We ran r2SCAN on Fe2Pd8Al (C2/m) and found that its electrons per atom (filled shells, Fe 3d) is 6.4, its band centre from the Fermi level (filled shells, Fe 3d) is -3.92 eV, its electrons per atom (filled shells, Pd 4d) is 9.3, its band centre from the Fermi level (filled shells, Pd 4d) is -3.00 eV, its electrons per atom (filled shells, Al 3p) is 2.0 and its band centre from the Fermi level (filled shells, Al 3p) is -3.82 eV.